Computed values

compound; space group; functional; remark; energy of formation [eV per atom]
monoclinic SnSi2Ge4C; Pm; SOGGA11; -; 0.28
monoclinic Rh4As4Te3S; Cm; MACE-MPA-0 (machine-learned potential); -; -0.50
orthorhombic Ta2WCO2; Amm2; PBEsol; -; -0.96
monoclinic KTlPbI4; Cm; HSE06; -; -1.05
orthorhombic NiAu5Pd2; C222; PET-OMat-S (machine-learned potential); -; -0.04
rhombohedral CaAsS3; R-3; LDA; -; -0.93
Na2TeI6; P-31m; MACE-MPA-0+D3(BJ) (machine-learned potential); -; -0.96
cubic MnRuNiAl; F-43m; RPA@PBEsol; doubtful: it includes the strain energy of another functional's geometry; -0.40
cubic RhIn2; Fm-3m; WC; -; -0.26
BaCu2Sb2; P4/nmm; AM05; -; -0.49
cubic Nb6RhPt; Pm-3; HSE06; -; -0.46
Ba4Te3O; Pm-3m; OFR2; -; -1.81
orthorhombic BAl3P3Sb; Pmm2; LDA; -; -0.20
hexagonal BaPtS; P6_3/mmc; LDA; doubtful: it includes the strain energy of another functional's geometry; -1.23
tetragonal HfTiRuN3; I4mm; HSE06; doubtful: it includes the strain energy of another functional's geometry; -1.12
tetragonal Mg4GaSn; P4/mmm; PBEsol; -; -0.14
trigonal Al2C; P-3m1; PET-OMat-S (machine-learned potential); -; 0.21
trigonal SeP2O6F2; P-3; rVV10; -; -1.82
HgZn4Te5; I-4m2; SCAN; doubtful: it includes the strain energy of another functional's geometry; -0.40
rhombohedral AgPbP; R3m; SOGGA; -; 0.38
tetragonal LuSc3Zn2In2; I4mm; PBEsol; -; -0.44
ScTa2Zn6; P6/mmm; PBEsol; -; -0.10
monoclinic GeSnSTe; C2/m; r2SCAN; -; -0.18
tetragonal Zr4PdZn; P4/mmm; BLYP; doubtful: it includes the strain energy of another functional's geometry; -0.38